Calculated properties

compound, symmetry, functional, remark, highest zone-center phonon [cm-1]
V2W, Fd-3m, HSE06, without LO-TO splitting, 467